Calculations on YHfAg6 [P4mm] with DFT-r2SCAN yield a bulk modulus B of 100 GPa.
Calculations on LiAlSi2As4 [I-4] with DFT-r2SCAN yield a bulk modulus B of 66 GPa.
Calculations on BaPt₈HgSi₈ [P4/m, #83] with DFT-r2SCAN yield a bulk modulus B of 141 GPa.
Calculations on Y₅AgAlBi [Fmmm, #69] with DFT-r2SCAN yield a bulk modulus B of 58 GPa.
Calculations on RbKHf₆Ti₉C₁₂O₆ [P312, #149] with DFT-r2SCAN yield a bulk modulus B of 162 GPa.
Calculations on Cr₅N₆ [P6₃/mcm, #193] with DFT-r2SCAN yield a bulk modulus B of 254 GPa.
Calculations on Ba₂LaFe₃O₈ [P4/mmm, #123] with r²SCAN+U yield a bulk modulus B of 140 GPa.
Calculations on Sc₃Hf₂TiC₄ [P3̄m1, #164] with DFT-r2SCAN yield a bulk modulus B of 122 GPa.
With DFT-r2SCAN, we obtain for wurtzite magnesium telluride a bulk modulus B of 37 GPa.
With r²SCAN+U, we obtain for Ca8La8MnFe8Ta7O48 [P1] a bulk modulus B of 158 GPa.
With r²SCAN+rVV10, we obtain for HfSnO₄ [P2₁2₁2, #18] a bulk modulus B of 188 GPa.
Calculations on Ba3GeO5 [P4/mmm] with DFT-r2SCAN yield a bulk modulus B of 97 GPa.
Calculations on NiTiF₈ [P2₁2₁2, #18] (treated as non-magnetic) with r²SCAN+rVV10 yield a bulk modulus B of 38 GPa.
With r²SCAN+rVV10, we obtain for ordered Sn₀.₇₅Ge₀.₂₅S₂ [P3̄m1, #164] a bulk modulus B of 37 GPa.
With DFT-r2SCAN, we obtain for YbGaAlSe2S2 [P4] a bulk modulus B of 42 GPa.
With DFT-r2SCAN, we obtain for Ti₁₀Ge₅N₁₈ [Cm, #8] a bulk modulus B of 180 GPa.